Computed values

compound; space group; case; theory; remark; result
aqueous Ge-O scission with HF as the etching species (Ge(SiH₃)₃-OH cluster for SiGe); -; 3 more waters included explicitly, 1 mol dm⁻³ etchant, proceeds directly with no adduct; LC-ωPBE-D3(BJ)/SMD//B3LYP-D4; this method missed its lab check; "overall free-energy barrier ΔG‡ (25 °C, largest climb from the reactants or any earlier minimum) 67.2 kJ mol⁻¹; log10(k_Eyring/s⁻¹) per bond at 25 °C with 1 mol/L etchant 1.0"
a-GaZnO (Ga:Zn = 2:1); -; "O atom (of a hydroxyl; neighbours Ga at 1.92 Å (which has 4 O), Ga at 1.94 Å (5 O); H at 0.990 Å; 0.99 Å from the defect) at interstitial H (charge +1; as a hydroxyl; nearest metals Ga at 2.4 Å, Ga at 2.4 Å, Ga at 2.6 Å, Ga at 2.9 Å and Ga at 2.9 Å), 1 eV line broadening, absolute energy scale set by the measured peak of ZnO"; r2SCAN with half a core hole; "not checked against measurements; a learned potential made the glass; includes a lasting rearrangement of the glass"; O K-edge XANES peak cross-section (only peak) 1.74 Mb
extra lanthanum atom in a borosilicate glass with four B to 15 Si atoms; -; charge state 0, averaged over the lowest-energy site in each cell; r²SCAN; "not checked against measurements; the glass is a bond-switching model"; "insertion energy relative to bulk La 0.15 eV; dissolution energy with respect to a free La atom -3.77 eV"
H at an interstitial site in amorphous In-Si-Zn oxide (In:Si:Zn = 3:1:2 at. ratio); -; EF = E_CBM, μ = ½E(H₂); r²SCAN; "a learned potential made the glass; not checked against measurements"; "std. dev. of formation energy over sites, q = +1 0.29 eV; intersite standard deviation of the energy of formation at charge -1 (hydride centres only at charge -1) 0.40 eV"
gas-phase protolysis WH2Cp2 + CH3SH → WH(CH3S)Cp2 + H2; -; -; transition-state theory with Eckart tunneling on ωB97M-V//ωB97X-D3(BJ); this method missed its lab check on rates; "log10(k∞/cm³ molecule⁻¹ s⁻¹) at 100 °C -43.3; log10(k∞/cm³ molecule⁻¹ s⁻¹) at 200 °C -37.1; log10(k∞/cm³ molecule⁻¹ s⁻¹) at 300 °C -33.0; log10(k∞/cm³ molecule⁻¹ s⁻¹) at 400 °C -30.1"
HfO2; Pca21; Ti on Hf's site, charge -1, spin 1/2, about C1 symmetry, nucleus: Ti with 7 O at 2.03 to 2.39 Å, part of the defect and with the most spin; HSE06; the electron may be partly the host's own; "site spin magnetisation (Voronoi-cell integration) 0.911 electrons; s-projected spin magnetization within the atom's PAW sphere 0.005 electrons; integrated p spin density inside the atomic PAW sphere 0.007 electrons; d-projected spin magnetization within the atom's PAW sphere 0.877 electrons"
gaseous YCl3(NMe3)⁻; -; doublet, anion of: trichloro(trimethylamine)yttrium; ωB97X-D3(BJ); -; "Y–Cl interatomic distance (central atom to ligand) 2.532 Å; Y–N distance 2.675 Å; ∠Cl–Y–Cl 118 degrees; bond angle ∠(Cl–Y–N) 82 degrees"
bixbyite indium oxide; -; substitutional iridium impurity at the indium site (Ir_In), charge +3, spin 3/2, on the In site with 6 O at a mean 2.18 Å, about S6 symmetry, nucleus: In with 6 O at 2.11 to 2.27 Å, 3.88 Å from the atom with the most spin, mean of 6 alike; r2SCAN on HSE06 geometries; -; "¹¹⁵In nuclear quadrupole coupling constant -140 MHz; site spin magnetisation (Voronoi-cell integration) 0.001 electrons"
rutile tin dioxide; -; interstitial sulfur (Sᵢ) diffusion, path: the lowest for long-range travel along one line, charge +2; r²SCAN; "a rival form or path lies close; not checked against measurements"; "ΔVm (> 0 if the migration barrier rises under compression) -3.6 Å³; dE_m/dε for in-plane biaxial strain, (001) plane (ε > 0 in tension) -14 meV/%; min. dE_m/dε over orientations (uniaxial stress ∥ [100], tensile ε > 0) -50 meV/%; maximum strain derivative of the migration barrier over orientations, uniaxial stress along [100] (tensile strain positive) 44 meV/%"
an O vacancy with added F near the interface of amorphous Al2O3 on amorphous SiO2; -; 0.5 Å into the amorphous Al2O3 from interface 2; r²SCAN; "one site in one model; includes a wider rearrangement of the stack; not checked against measurements"; energy released on binding a free F atom, with the defect in charge state +1 both before and after 7.44 eV
(0001) surface of β-Si₃N₄ covered with NH₂ (6.0 nm⁻²) and NH (6.0 nm⁻²); -; reaction N-H* + Y(MeCp)3 → N-Y(MeCp)2* + MeCpH (first ligand exchange), slab area 1.50 nm² per cell; r2SCAN+rVV10; -; "Hirshfeld net atomic charge of the reacting hydrogen in the activated complex 0.04 e; Hirshfeld net atomic charge of the reacting yttrium in the activated complex 0.72 e; E_HOMO − E_vac of the slab after the reaction step with any gaseous product removed -4.27 eV; slab LUMO energy relative to vacuum after the reaction step (any gaseous product removed) -1.73 eV; shift in the cell's dipole toward the vacuum after the step and purge of any gaseous product, referenced to the pre-step surface -0.02 e Å"
a-InGaZnO (In:Ga:Zn = 3:1:1); -; In atom (bonded to 6 O at 2.08 to 2.39 Å), quenched structure 8, no defects; r²SCAN; "such values missed their lab check, which had only other elements; a learned potential made the glass"; "¹¹⁵In C_Q -225 MHz; asymmetry ηQ of the quadrupole coupling tensor 0.18"
aq. H₂O₂ oxidation of Zn(OH)(H₂O)₂-SeH (Zn-Se bond, ZnSe cluster model); -; 3 additional explicit water molecules, 1 M etchant, stepwise oxidation; B3LYP-D4/C-PCM; "this method missed its lab check; the metal has fewer neighbors than in many solids, so may react far more easily than its film; the metal may hold too few waters; ωB97M-V's barriers on metals are below measured ones"; free energy rise between the two structures that determine the ωB97M-V barrier (25 °C) 87.5 kJ mol⁻¹
V_O–H pair near the monoclinic HfO₂(001)/amorphous SiO₂ heterointerface; -; 0.2 Å from interface 1, on the monoclinic HfO₂ side; r²SCAN; "one site in one model; not checked against measurements"; "energy released on binding a free H atom, with the defect in charge state -1 both before and after 3.35 eV; binding energy (positive if bound) relative to a free H atom (Fermi level at the CBM of monoclinic HfO2) 3.35 eV"
WOF₃–F bond-breaking step WOF₄* → WOF₃* + F* on Si-terminated t-WSi₂(112) with 3.2 N(CH₃)₂ nm⁻² preadsorbed; -; cell cross-section 1.24 nm^2; RPBE//rev-vdW-DF2; "any barrier to entering the layer is left out; DFT didn't follow the whole path"; transition-state energy referenced to the vapor-phase reactant 1.02 eV
IGZO (InGaZnO₄); P2/m; substitutional osmium impurity at the gallium site (Os_Ga), Ga and Zn ordered in rows, charge 0, spin 3/2, about Cs symmetry, nucleus: Ga with 5 O at 1.92 to 2.00 Å, 3.19 Å from the atom with the most spin; HSE06; the isotropic part lacks core polarization; "smallest-magnitude principal value of the ⁶⁹Ga hyperfine tensor -17.0 MHz; middle principal value of A(⁶⁹Ga) by magnitude -17.9 MHz; largest-magnitude principal value of the ⁶⁹Ga hyperfine tensor -18.0 MHz"
adsorbate-free Cu(110) surface; -; ordered monolayer of the phosphonic acid C10H6F17O3P (R-PO(OH)2 → RPO3H* + ½ H2, R = 1H,1H,2H,2H-perfluorodecyl); r2SCAN+rVV10 on rev-vdW-DF2 geometries; "not checked against measurements; a thicker slab binds a little more weakly; a small difference, which magnifies errors"; "ΔE_rxn per additional molecule for a coverage change from 2.79 to 3.19 nm⁻² (exothermic if negative) -3.4 eV; ΔE_rxn per additional molecule for a coverage change from 3.19 to 3.72 nm⁻² (exothermic if negative) -3.3 eV"
a-GaZnO (Ga:Zn = 1:1); -; "O atom (bonded to 2 Ga and 1 Zn; 3.23 Å from the defect) at an O vacancy holding one H (charge +1; as H on metal; the missing O was bonded to 3 Ga; nearest metals Ga at 1.9 Å, Ga at 2.4 Å, Ga at 2.8 Å, Zn at 2.9 Å and Zn at 3.4 Å)"; r²SCAN; "such values missed their lab check; a learned potential made the glass"; "¹⁷O C_Q -3.22 MHz; asymmetry ηQ of the quadrupole coupling tensor 0.21"
ditungsten carbide (W₂C); P3̄1m; substitutional tin impurity at the carbon site (Sn_C), most favorable crystallographically distinct site, rich conditions limited only by the pure elements or spontaneous vacancies, no other intermetallics or compounds included; r²SCAN; not checked against measurements; "solution energy of Sn under W-rich conditions, relative to bulk Sn 7.26 eV; solution energy of Sn under C-rich conditions, relative to bulk Sn 7.34 eV"
non-crystalline Hf₂Si₂O₅N₂; -; reaction Si-O + HCl → Si-Cl + H-O of one molecule with one Si-O bond, at one 1.6 Å bond picked for a low transition state and for a low product, with the attacked Si bonded to 3 O and 1 N, and the leaving O to 1 Si and 1 Hf at an angle of 137° to the bond; PBE0-D3(BJ) on r2SCAN+rVV10 geometries; "a learned potential made the glass; the attacked bond doesn't fully break; a higher saddle may lie on the way"; theoretical Γ-point band gap of the cell at the transition state 4.97 eV
model 2 of the amorphous SiO₂/amorphous InGaZnO₄ heterostructure; -; "Zn atom (bonded to 3 O at 1.90 to 2.11 Å and 1 N at 1.96 Å; bonded to the added N; 1.3 Å into the amorphous InGaZnO4 from the interface) at an O vacancy with added N (charge +1; 2.2 Å into the amorphous InGaZnO4 from the interface) in a stack"; PBEsol ΔSCF on HSE06 geometries; "atoms' shifts narrowly missed their lab check; one small model of the interface; includes a wider rearrangement of the stack; atoms move off their sites"; "Zn 2p chemical shift relative to the same atom in the absence of the defect 0.14 eV; contribution of initial-state effects to the zinc 2p XPS shift compared with the same atom without the defect 0.32 eV; final-state contribution to the Zn 2p core-level shift relative to the same atom without the defect -0.18 eV"
a-InZnO (In:Zn = 2:1); -; "O atom (bonded to 4 In; 3.04 Å from the defect) at an O vacancy (charge +2; the missing O was bonded to 4 In; nearest metals In at 2.1 Å, In at 2.3 Å, In at 2.5 Å, In at 2.6 Å and In at 3.3 Å)"; HSE06 on r2SCAN geometries; "such values missed their lab check; a learned potential made the glass"; ¹⁷O C_Q 2.47 MHz
rutile TiO2 with 3 B for Ti and 1 interstitial B in 16 formula units; -; lowest arrangement found, stress-free, space group P1, the ideal rutile cell's axes a ≤ b; LDA; "not checked against measurements; the rutile cell can't hold a distortion that may lower it; undoped rutile TiO2 comes out much too soft; includes local shifts around the defects"; "average a-axis polar displacement of titanium atoms 0.068 Å; site-averaged Ti polar displacement δb 0.030 Å; avg. Ti polar shift ∥ c 0.028 Å"
gaseous NiBr; -; name: nickel monobromide; binary-encounter-Bethe (BEB) theory on Hartree-Fock orbitals with an ωB97M-V threshold; not checked against measurements; "ionization rate constant Kiz for Maxwellian electrons at Te = 2 eV 4.3e-16 m³/s; ionization rate constant Kiz for Maxwellian electrons at Te = 3 eV 2.8e-15 m³/s"
t-zirconia; -; substitutional gallium impurity at the zirconium site (Ga_Zr); r²SCAN; -; distance of the Ga atom from the lattice site, charge +1 0.24 Å
NH3 on S's site in free-standing monolayer 2H-WS2; -; -; r2SCAN+rVV10 with spin–orbit coupling; "the same atoms are lower as another defect; such values missed their lab check"; "(0/1+) thermodynamic transition level above the valence band edge -0.03 eV; (0/1+) thermodynamic transition level below the conduction band edge 1.74 eV; charge-state transition energy E(+1/0) on the absolute vacuum scale -5.75 eV; (1-/0) thermodynamic transition level above the valence band edge 1.61 eV; (1-/0) thermodynamic transition level below the conduction band edge 0.10 eV; charge-state transition energy E(0/-1) on the absolute vacuum scale -4.11 eV"
Si2CN4; Aea2; Be on Si's site; DD-RSH-CAM; a charge may not be stable; most positive stable charge state 3 e
aqueous conversion of [Ga(C7H4O3)(H2O)4]⁺ (octahedral, singlet, ligand bound by 1 carboxyl O and 1 phenolic O) to [Ga(C7H5O3)(OH)(H2O)4]⁺ (octahedral, singlet, ligand bound by 1 carboxyl O, protonated at phenolic O); -; "balanced by liquid water; ligand, in any protonation state: salicylate"; ωB97M-V/SMD//B3LYP-D4 with 12 explicit outer waters and a learned potential's vibrations; "not checked against measurements; unsure by about 10 kJ/mol"; standard free energy change ΔG° at 25 °C 19.0 kJ mol⁻¹
Si₃N₄/Si(001) interface; -; "N atom (bonded to 2 Si at 1.63 to 1.65 Å with an angle of 133°; 2.9 Å from the defect's centre; 0.3 Å into the amorphous Si3N4 from the interface) at interstitial H (charge +1; 2.2 Å into the Si from the interface) in a stack"; HSE06; one small model of the interface; ground-state N partial charge from intrinsic atomic orbitals -1.10 e
otherwise clean Ge(001)-(2×1) surface; -; "reaction AlCl2* → AlCl* + Cl* (decomposition of an adsorbed fragment; the group's Cl moves to a surface Ge atom that is bonded to its site, and its Al atom bonds to a surface Ge atom that is two bonds from its site) at neighbouring atoms of two dimers in one row (Ge-AlCl2 and Ge-Cl), periodic surface cell, 2.56 nm²"; r2SCAN+rVV10; "a state with two lone dangling bonds may have a lower, spin-polarized form; the surface rearranged as it relaxed"; ΔE_ZPE of the reaction 0.00 eV
Si-H scission by F⁻ (aq., Si(SiH₃)₃-H cluster for Si); -; with 2 extra explicit water molecules and 1 M etchant, via an associative route; LC-ωPBE-D3(BJ)/SMD//B3LYP-D4; "this method missed its lab check; the change with temperature is unreliable"; log10(k_Eyring/s⁻¹) per bond at 80 °C with 1 mol/L etchant -4.4
α-cristobalite SiO2(101) with 4.9 single silanols per nm²; -; band of the scissor of NH2 bonded to Mo (one mode per cell) at the reacting site after the step O-MoOCl3* + NH3 → O-MoOCl2(NH2)* + HCl (earlier: MoOCl4 binds at O-H and loses Cl as HCl), 1.6 nm² cell; PBEsol; "not checked against measurements; the product may have lower forms; rough, from few k-points"; IR intensity per cell summed over both in-plane directions 100 km/mol